Calculated properties

formula & method & remark & log10 of the reverse rate coefficient in s⁻¹ per surface site at 300 °C, for unit coverages of the reacting species \\
\hline
Mo(CO)(NO)(a) → Mo(NO)(a) + CO(a) on the molybdenum (321) surface & harmonic transition-state theory on r2SCAN+rVV10//rev-vdW-DF2 & the same calculation in rev-vdW-DF2 missed its lab check on barriers; a ligand is bound by another atom than usual; a lower path, on which other bonds change too, may exist & 8.9 \\
the reaction MoOCl4* → MoCl4* + O* on Si-terminated hexagonal MoSi2(10-11) & harmonic transition-state theory on RPBE//rev-vdW-DF2 & the surface itself rearranges; it probably has a faster way to split; only an estimate, as no saddle converged; further bonds break past the saddle & 6.7 \\